DFT results

substitutional nitrogen impurity (N_O) in amorphous InGaZnO4 prepared by melt quenching at 270 K/ps, at an O site with original bond lengths of 1.89, 1.95 and 2.10 Å (Zn–O) and 2.17 Å (In–O) | HSE06 (relaxed in HSE06) (remark: a learned potential made the glass; not checked against measurements, and a related check on crystals missed; the RPA puts such levels lower in energy; one site in one model) | Ec − ε(-1/+1) 1.02 eV